Simulation summary

formula; space group; system; theory; principal ¹³C hyperfine coupling constant of smallest magnitude [MHz]; ¹³C hyperfine principal value A2 (intermediate in magnitude) [MHz]; largest-magnitude principal component of the carbon-13 HFC tensor [MHz]; core-polarization contribution to the ¹³C isotropic hyperfine coupling constant [MHz]
4H-silicon carbide; -; complex of an arsenic-on-silicon substitution and a nitrogen interstitial defect, 4H polytype, charge +1, spin 1/2, on the quasi-cubic site of Si, about C1 symmetry, nucleus: C with 1 N at 1.35 Å, 1 Si at 1.80 Å and 1 As at 1.84 Å, with the most spin; HSE06; 8.90; 11.6; 208; -77.3
C; Fd-3m; interstitial C, charge +1, spin 1/2, about D2 symmetry, nucleus: C with 4 C at 1.55 to 1.58 Å, 2.57 Å from the atom with the most spin, mean of 4 alike; HSE06; 3.22; 3.61; 6.15; -0.04